{"formula": "calcium zinc oxide Ca₄ZnO₅", "sg": "I4", "xc": "HSE06 hybrid DFT", "lattice constant a [Å]": 7.390, "lattice constant c [Å]": 4.784, "density [g/cm³]": 3.886, "mean distance to the nearest neighbour [Å]": 2.241}
{"formula": "hcp cadmium metal", "xc": "DFT (PBEsol)", "lattice constant a [Å]": 2.965, "lattice constant c [Å]": 5.486, "density [g/cm³]": 8.936, "mean distance to the nearest neighbour [Å]": 2.965, "mean distance from Cd to its 12 nearest neighbours [Å]": 3.099, "measured": "a = 2.98, c = 5.62 Å (hcp, 298 K), density 8650 kg/m³ (hcp, 293 K)"}
{"formula": "TiP₂O₆F₂", "sg": "P3̄m1", "xc": "HSE06+D3", "lattice constant a [Å]": 5.217, "density [g/cm³]": 2.857, "mean distance to the nearest neighbour [Å]": 1.546, "mean distance from P to its 4 nearest neighbours [Å]": 1.510}
{"formula": "BSi₂As", "sg": "I4̄2d", "case": "P = 4.5 GPa", "xc": "HSE06 hybrid DFT", "lattice constant a [Å]": 5.016, "lattice constant c [Å]": 9.906, "density [g/cm³]": 3.781, "mean distance to the nearest neighbour [Å]": 2.087, "shortest distance from As to its first shell of neighbours [Å]": 2.360, "longest distance from As to its first shell of neighbours [Å]": 2.360}
{"formula": "copper phosphide Cu₂P", "sg": "Fm3̄m", "xc": "r2SCAN meta-GGA", "lattice constant a [Å]": 5.445, "density [g/cm³]": 6.502, "mean distance to the nearest neighbour [Å]": 2.358, "measured": "Cu2P (phase not stated): density 6.4 g/cm³"}
{"formula": "potassium lithium selenide KLiSe", "sg": "P6̄m2", "xc": "DFT (PBEsol)", "lattice constant a [Å]": 4.321, "lattice constant c [Å]": 4.712, "density [g/cm³]": 2.724, "mean distance to the nearest neighbour [Å]": 2.807}
{"formula": "Sr-Ru-Ga compound Sr₂RuGa", "sg": "R3m", "case": "-0.75% biaxial strain parallel to (0001)", "xc": "r2SCAN meta-GGA", "lattice constant a [Å]": 4.240, "lattice constant c [Å]": 25.17, "density [g/cm³]": 4.399, "mean distance to the nearest neighbour [Å]": 2.847, "shortest distance from Ru to its first shell of neighbours [Å]": 2.448, "longest distance from Ru to its first shell of neighbours [Å]": 2.448}
{"formula": "LiLuC₂O₆", "sg": "R3̄", "case": "under uniaxial strain of +1.6% in the [0001] direction", "xc": "r2SCAN meta-GGA", "lattice constant a [Å]": 4.787, "lattice constant c [Å]": 15.87, "density [g/cm³]": 4.778, "mean distance to the nearest neighbour [Å]": 1.470, "shortest distance from Li to its first shell of neighbours [Å]": 2.188, "longest distance from Li to its first shell of neighbours [Å]": 2.188}
{"formula": "indium aluminum selenide InAl₃Se₄", "sg": "P6₃mc", "case": "P = 1.5 GPa", "xc": "r2SCAN+D3(BJ)", "lattice constant a [Å]": 3.771, "lattice constant c [Å]": 32.21, "density [g/cm³]": 4.283, "mean distance to the nearest neighbour [Å]": 2.481, "shortest distance from Al to its first shell of neighbours [Å]": 2.443, "longest distance from Al to its first shell of neighbours [Å]": 2.639}
{"formula": "ZnIn2Se4", "sg": "P-42m", "case": "-2% biaxial strain in the (001) plane", "xc": "HSE06 hybrid DFT", "lattice constant a [Å]": 5.692, "lattice constant c [Å]": 5.856, "density [g/cm³]": 5.347, "mean distance to the nearest neighbour [Å]": 2.516, "shortest distance from In to its first shell of neighbours [Å]": 2.592, "longest distance from In to its first shell of neighbours [Å]": 2.592, "measured": "unstrained ZnIn2Se4 (defect chalcopyrite, I-4): density 5.44 g/cm³"}
{"formula": "V-Co-Ir compound V₃Co₂Ir", "sg": "C2/m", "xc": "r2SCAN meta-GGA", "lattice constant a [Å]": 7.970, "lattice constant b [Å]": 3.719, "lattice constant c [Å]": 5.134, "density [g/cm³]": 10.49, "mean distance to the nearest neighbour [Å]": 2.489, "β of the conventional cell [°]": 105.5}
{"formula": "germanium", "xc": "r2SCAN meta-GGA", "lattice constant a [Å]": 5.675, "density [g/cm³]": 5.279, "mean distance to the nearest neighbour [Å]": 2.457, "mean distance from Ge to its 4 nearest neighbours [Å]": 2.457, "measured": "a = 5.657 Å (fcc lattice), density 5.36 g/cm³ (diamond, 293 K)"}